Calculated properties

Formula, Space group, System, Theory, Remark, Result
C6H4F8N2O6, P-1, at 2 GPa, HISS, doubtful, reciprocal of the direction-averaged inverse hole effective mass 4.223 m_e
BeZn3Se2Te2, Pmm2, -, SG4, -, reciprocal of the direction-averaged inverse hole effective mass 0.237 m_e; G_Hill 28.36 GPa; Hill Young's modulus E_H 73.51 GPa; median photon energy hν for optical transitions 4.878 eV; VRH Poisson's ratio 0.296
sodium aluminum dioxide (NaAlO2), P6_3/mmc, -, WC, doubtful, reciprocal of the direction-averaged inverse hole effective mass 1.052 m_e
C16H11N3, P-1, at 1 GPa, r²SCAN+D3(BJ), -, reciprocal of the direction-averaged inverse hole effective mass 2.005 m_e
LiNbRhIn, F-43m, -, LDA, -, reciprocal of the direction-averaged inverse hole effective mass 0.276 m_e
MgPb3TeS2Se, P1, -, vdW-DF-cx, -, reciprocal of the direction-averaged inverse hole effective mass 0.295 m_e
SrTa4O11, P6_322, "ε = +2% along [1-100], all other strain components zero", r2SCAN, doubtful, reciprocal of the direction-averaged inverse hole effective mass 1.514 m_e
Ba2TeSe, P4/mmm, -, PBEsol, -, reciprocal of the direction-averaged inverse hole effective mass 0.233 m_e
RuAgF6, R-3, -1.2% uniaxial strain along [0001], PBEsol, doubtful, reciprocal of the direction-averaged inverse hole effective mass 3.413 m_e
AuBiO2, C2/m, -, r2SCAN, doubtful, reciprocal of the direction-averaged inverse hole effective mass 1.573 m_e
LiHg2GaTe4, I-4, -, PBEsol, -, reciprocal of the direction-averaged inverse hole effective mass 0.169 m_e
CdMg3Se2Te2, R3m, -, PBEsol, -, reciprocal of the direction-averaged inverse hole effective mass 0.414 m_e